| Compound | Symmetry | Method | Elastic Debye temperature θD [K] |
|---|---|---|---|
| Cd2Sn3O8 | C2/m | DFT (PBEsol) | 325.1 |
| Be4TeO3 | P-43m | DFT (PBEsol) | 528.2 |